Formula	Space group	System	Functional	Distance from F to Hf (the nearest Hf) [Å]	Stretching force constant between F and Hf (the nearest Hf) [eV/Å²]	Distance from F to O (the nearest O) [Å]	Stretching force constant between F and O (the nearest O) [eV/Å²]	Distance from F to Hf (the 2nd nearest Hf) [Å]	Stretching force constant between F and Hf (the 2nd nearest Hf) [eV/Å²]
monoclinic HfO2	P21/c	interstitial F, charge -1	r²SCAN	2.13	4.8	2.24	7.9	2.27	0.8